interstitial Cu at the Σ13 (510)[001] symmetric tilt grain boundary in diamond-cubic Si, most stable site, charge +1, one solute atom per 1.51 nm² / r2SCAN (remark: no finite-size charge correction) / shortest Cu-Si distance from the solute: 2.31 Å / Voronoi volume of the Cu solute: 18.7 Å³